Q: What does HSE give for orthorhombic ordered Mg0.75Zn0.25O (space group Pmmm) (-2% uniaxial strain along [010])?
A: The calculated E_g is 4.85 eV.

Task: estimate the GGA-PBEsol result for ZrTiIr (space group Imma).
Answer: average volume per atom 17.1 Å3/atom

Task: estimate the r²SCAN result for monoclinic Ga2SeTe2 (space group Cc) (-1.5% biaxial strain in the (010) plane).
Answer: lattice constant a 12.27 Å, unit-cell parameter b 7.163 Å, length of lattice vector c 7.852 Å, density ρ 5.303 g/cm^3, mean nearest-neighbour distance 2.468 Å and shortest Ga–neighbor distance in the first coordination shell 2.353 Å

Task: estimate the TM result for monoclinic Hf3S3Se2Te (space group Cm) (remark: doubtful: it includes the strain energy of another functional's geometry).
Answer: formation energy from the elements -1.43 eV/atom

Q: What does GGA-PBEsol give for ScZrNiZn (space group P4mm)?
A: The average volume per atom is 16.7 Å3/atom.

Task: estimate the HSE result for hexagonal Zn3YAs3 (space group P63/mmc) (on the lattice of YZn3P3).
Answer: mean nearest-neighbour distance 2.461 Å and mean first-shell distance ⟨R⟩ for the As site 2.413 Å

Q: What does rigid-ion Morse (force field) give for Mg6TiO8 (space group Fm-3m) (-1.5% uniaxial strain along [001])?
A: The lowest optical-branch frequency at the BZ center (negative for an imaginary mode) is 156.8 cm-1.

Q: What does r²SCAN give for Pt2SeS (space group Fmmm)?
A: The maximum phonon frequency at Γ (simulation cell) is 397.9 cm-1 and the ΔE_mix vs. P42/mmc PtS and P42/mmc PtSe is 23.69 meV/atom.

Q: What does rSCAN give for orthorhombic ZrAg2Cs2S4 (space group C222) (remark: doubtful: it includes the strain energy of another functional's geometry)?
A: The formation energy from the elements is -1.24 eV/atom.

Task: estimate the r²SCAN result for tetragonal aluminium thiophosphate (space group I-4) (+0.5% biaxial strain in the (001) plane).
Answer: lattice constant a 5.618 Å, length of lattice vector c 8.662 Å, density ρ 2.262 g/cm^3, mean nearest-neighbour distance 2.086 Å, shortest P–neighbor distance in the first coordination shell 2.049 Å and longest center-to-vertex distance in the P coordination polyhedron 2.049 Å

Q: What does SevenNet-0 (machine-learned potential) give for monoclinic AlIn3Sb2As2 (space group C2)?
A: The Debye temperature Θ_D from the average sound velocity is 185.1 K.

Task: estimate the DSH result for rhombohedral TiAg2Cl6 (space group R-3) (on the lattice of Ag2ZrCl6).
Answer: calculated direct gap E_g,dir 4.141 eV

Task: estimate the r²SCAN+rVV10 result for Y2Ga2AlN5 (space group R-3m) (on the lattice of Y2Sc2AlN5).
Answer: calculated direct gap E_g,dir 1.893 eV

Q: What does r²SCAN give for monoclinic Zr2MoSe3Te3 (space group Cm) (remark: not the ground state; doubtful: it includes the strain energy of another functional's geometry)?
A: The formation energy from the elements is -0.94 eV/atom.

Task: estimate the r²SCAN result for MnGa4 (space group Pnnm) (remark: not the ground state; doubtful: it relaxed to a cell whose proportions differ from the given one's by over 8%).
Answer: lowest optical-branch frequency at the BZ center (negative for an imaginary mode) 38.33 cm-1

Q: What does PET-MAD-S 1.6+D3(BJ) (machine-learned potential) give for In3GaN2As2 (space group Cm)?
A: The average volume per atom is 19.6 Å3/atom.

Task: estimate the r²SCAN result for monoclinic In4N2PAs (space group Pm).
Answer: average DOS within approximately ±0.2 eV of the Fermi level 0.132 states/eV per atom

Task: estimate the WC result for MgZrCuZn (space group F-43m).
Answer: calculated E_g 0.00 eV

Q: What does optB86b-vdW give for rhombohedral Sn2HgPb2S5 (space group R-3m) (remark: doubtful: the gap is so narrow that the bands may be inverted)?
A: The average electron effective mass is 0.24 m_0.

Task: estimate the r²SCAN result for tetragonal ordered AlP0.5As0.5 (space group P-4m2) (-2.4% uniaxial strain along [001]).
Answer: total energy per atom referenced to zero strain 3.322 meV/atom and uniaxial stress σ (positive in tension) -1.987 GPa

Q: What does HSE give for orthorhombic VW3CN (space group Imm2)?
A: The average DOS within approximately ±0.2 eV of the Fermi level is 0.255 states/eV per atom.

Q: What does HSE give for Ni3In2Bi (space group P6/mmm)?
A: The calculated E_g is 0.00 eV.

Q: What does r²SCAN+rVV10 give for trigonal PtZrS3Te (space group P3m1)?
A: The lowest optical-branch frequency at the BZ center (negative for an imaginary mode) is 24.57 cm-1.

Task: estimate the GGA-PBEsol result for monoclinic Ga2AuCu3Ca4 (space group Cm) (+1% biaxial strain in the (001) plane).
Answer: lowest optical-branch frequency at the BZ center (negative for an imaginary mode) 59.99 cm-1

Q: What does PET-OMAD-S (machine-learned potential) give for tetragonal ordered Sr0.5Ca0.5O (space group P4/mmm) (at 4 GPa)?
A: The lowest optical-branch frequency at the BZ center (negative for an imaginary mode) is 147.4 cm-1, the lattice thermal conductivity (κ_xx + κ_yy + κ_zz)/3 at 300 K is 7.994 W/(m·K), the phonon thermal conductivity perpendicular to the c-axis at 300 K is 8.553 W/(m·K), the lattice thermal conductivity κ_L along c at 300 K is 6.875 W/(m·K) and the mean κ_lat of the monoisotopic crystal at T = 300 K is 8.047 W/(m·K).

Task: estimate the GGA-PBEsol result for Heusler GaMnCo2 (+4.5% uniaxial strain along [111]).
Answer: magnetic moment 1.02 μB per atom
As measured, unstrained GaMnCo2 (L21, Fm-3m) has a saturation moment per atom of 1.01 μB (spontaneous magnetisation at 4.2 or 5 K).

Task: estimate the PBEsol+DMFT result for hexagonal ZnTi3O (space group P63/mmc).
Answer: largest long-lived d-shell local moment in the paramagnetic state 0.234 Bohr magnetons, largest instantaneous d-electron local moment 1.651 Bohr magnetons and quasi-particle mass in units of the bare band mass 1.333

Q: What does r²SCAN+rVV10 give for hexagonal vanadium(IV) sulfide (space group P63mc)?
A: The lattice constant a is 3.251 Å, the length of lattice vector c is 11.69 Å, the density ρ is 3.571 g/cm^3 and the mean nearest-neighbour distance is 2.356 Å.

Q: What does GGA-PBEsol give for orthorhombic AlGa3PAs3 (space group Pmm2)?
A: The formation energy from the elements is -0.37 eV/atom.

Q: What does WC give for orthorhombic Ni4Fe (space group Immm) (-1.5% biaxial strain in the (100) plane)?
A: The average DOS within approximately ±0.2 eV of the Fermi level is 1.181 states/eV per atom, the spin polarization near the Fermi level is -72.65 % and the max. atomic spin moment m_s is 2.655 Bohr magnetons.

Task: estimate the HSE result for Al2RuCu (space group Fm-3m).
Answer: formation energy from the elements -0.52 eV/atom

Q: What does r²SCAN give for B2S3 (space group Cmc21)?
A: The lowest optical-branch frequency at the BZ center (negative for an imaginary mode) is 161.5 cm-1, the direction-averaged optical dielectric constant is 6.694 and the long-wavelength index of refraction (isotropic average) is 2.587.